Calculated properties

compound  symmetry  system  theory  remark  average in-plane stress (σ_xx + σ_yy)/2 (tensile > 0) [GPa]
Ru2CoPt4Cu  P4/mmm  -1.5% biaxial strain in the (001) plane  DFT (PBEsol)  -  -6.334
GaAlBi2  Pmm2  +1.5% biaxial strain in the (001) plane  DFT (r2SCAN)  -  0.986
BaSrGa₆AlIn  Imm2  +2% (010) biaxial strain  DFT (r2SCAN)  -  1.801
L12 Au₃Cu  -  -1% (111) biaxial strain  DFT (PBEsol)  -  -1.843
TaWMo₄CuIr  Pmm2  (010) biaxial strain, ε_∥ = +3%, ε_⊥ = 0  DFT (r2SCAN)  -  16.14
HgPb3Se2Te2  Cmmm  +2.4% biaxial strain in the (010) plane, other dimensions held  DFT (PBEsol)  -  2.985
K2LiScBr6  I4/m  +1.5% biaxial strain in the (001) plane, other dimensions held  DFT (PBEsol)  -  0.648
Ba₃Sc₄O₉  R3̄  -2% (0001) biaxial strain  DFT (r2SCAN)  -  -6.337
AuAsS  Pca2₁  (001) biaxial strain, ε_∥ = +3%, ε_⊥ = 0  rev-vdW-DF2  -  3.026
In₃AlGaPAs₄  C2  -1.5% (100) biaxial strain  hybrid DFT (HSE06)  doubtful: the result may have an error that comes from the set-up or the analysis  -1.206
CaPdBN  P4/nmm  +3% (110) biaxial strain  DFT (r2SCAN)  -  7.806
L12-ordered CoPt₃  -  (110) biaxial strain, ε_∥ = +2%, ε_⊥ = 0  DFT (r2SCAN)  doubtful: the cells may be in different spin or electronic states, so their differences needn't come from the stated change  10.48
CoPd₂Zn  P4mm  +0.75% (001) biaxial strain  DFT (r2SCAN)  -  1.113
InGa₃N₃Sb  Cm  (001) biaxial strain, ε_∥ = +2.4%, ε_⊥ = 0  DFT (r2SCAN)  -  3.035
ordered Sn₀.₁₈₇₅Ge₀.₇₅Si₀.₀₆₂₅  R3m  +1.6% (0001) biaxial strain  DFT (r2SCAN)  -  2.203
Y₂ZrIr₃  P4/mmm  (001) biaxial strain, ε_∥ = +2%, ε_⊥ = 0  DFT (r2SCAN)  -  6.173
CdSe  P4₂/mnm  (100) biaxial strain, ε_∥ = +4.5%, ε_⊥ = 0  DFT (PBEsol)  -  4.160
CoPd5  R32  -3% biaxial strain in the (0001) plane  DFT (r2SCAN)  -  -10.93
BaCa3Ge4O12  Pm  -3.6% biaxial strain in the (100) plane  DFT (PBEsol)  -  -14.68
CTe₂  Pbcn  +2.4% (001) biaxial strain  PBEsol+D3(BJ)  doubtful: it relaxed to a cell whose proportions differ from the given one's by over 8%  0.586
Zn₇Cu  Fmmm  -1.5% (010) biaxial strain  DFT (PBEsol)  -  -1.948
CoCu₆Al₇  P2/m  +1.5% (001) biaxial strain  DFT (r2SCAN)  -  2.095
L10 CoPt  -  -0.75% (001) biaxial strain  HSE03  -  -0.952
NbCoSe₂  P4̄m2  +1.2% (001) biaxial strain  r2SCAN+rVV10  -  1.652
PuNi₅  P6/mmm  +0.5% (0001) biaxial strain  DFT (PBEsol)  -  1.593
MgTeMoO₆  P2₁2₁2  +3% (001) biaxial strain  rev-vdW-DF2  -  5.570
epsilon-Fe₃Ge  -  -2.4% (0001) biaxial strain  DFT (PBEsol)  -  -11.11
CoNiP  P4/nmm  (100) biaxial strain, ε_∥ = +3%, ε_⊥ = 0  DFT (r2SCAN)  -  14.12
CoSn₄  P4/nbm  +0.5% (001) biaxial strain  hybrid DFT (HSE06)  -  1.029
CaSb  P6₃/mmc  (0001) biaxial strain, ε_∥ = +4.5%, ε_⊥ = 0  TPSSh  -  3.464
NiCo2HfO6  R3  +1.6% biaxial strain in the (0001) plane  DFT (PBEsol)  -  4.772
CoRu₅Sn₆  C2/m  -1.2% (001) biaxial strain  hybrid DFT (HSE06)  doubtful  -2.821